- monoclinic ZrO<sub>2</sub> (P2<sub>1</sub>/c), Cl substitutional on O, charge 0, spin 1/2, on the O site with 3 Zr at a mean 2.09 Å, about C1 symmetry, nucleus: Zr with 7 O at 2.06 to 2.28 Å, 3.12 Å from the atom with the most spin: r²SCAN on HSE06 geometries (remark: hardly checked against measurements for such a metal; the orbital term is left out, and may be large; the isotropic part lacks core polarization; in a test radical the isotropic part was over 25% off the all-electron value) ⁹¹Zr anisotropic hyperfine coupling constant b (A∥ = a + 2b) -6.22 MHz
- Hf1 O4 Zr1 (Pc), C substitutional on O next to a vacancy on the O sublattice, polar orthorhombic phase, Hf and Zr in alternate (001) planes, charge +1, spin 1/2, on the O site with 2 Hf and 2 Zr at a mean 2.19 Å and the O site with 2 Hf and 2 Zr at a mean 2.19 Å, about C1 symmetry, nucleus: Zr with 6 O at 2.06 to 2.28 Å and 1 C at 2.32 Å, 2.32 Å from the atom with the most spin: HSE (remark: this charge is never the stable one; the isotropic part lacks core polarization) ⁹¹Zr anisotropic hyperfine coupling constant b (A∥ = a + 2b) -7.43 MHz